First-principles data

ScPt2In [I-4m2] was studied in r2SCAN, where its lattice constant a equals 3.994 Å, its lattice constant c equals 8.712 Å, its density equals 13.14 g/cm³ and its mean distance to the nearest neighbour equals 2.824 Å.
Cs2Al2Sb2S [C2/m] was studied in PBEsol+D3(BJ), where its formation energy equals -0.67 eV/atom.
Within HSE06, CuAuIn [Imma] is found to have a bulk modulus of 83 GPa.
Within PET-OMat-S (machine-learned potential), CaMg2CdO4 [Cmmm] (+3% biaxial strain in the (001) plane) is found to have an energy relative to the unstrained cell of 16.01 meV/atom and a mean in-plane stress, positive in tension of 6.951 GPa.
Within HSE06, ordered Zr0.5Hf0.5Zn2 [F-43m, cubic] is found to have a calculated band gap of 0.00 eV.
intermetallic Sc2Pt3Al [R-3m, rhombohedral] was studied in HSE06, where its volume equals 16.9 Å³/atom.
Within r2SCAN, MnCuFe2Pt2Ni6 [I4mm, tetragonal] is found to have a density of states within about 0.4 eV of the Fermi level of 0.810 states/eV per atom, a spin polarisation near the Fermi level of -57.33 %, a shear modulus (Hill average) of 52.03 GPa, a Young's modulus (Hill average) of 142.7 GPa, a highest zone-centre vibration of the computed cell of 279.6 cm⁻¹ and a largest spin moment on one atom of 3.771 μB.
scandium bismuth sulfide (ScBiS3) [R3c, rhombohedral] was studied in HSE06, where its calculated smallest direct gap equals 2.481 eV.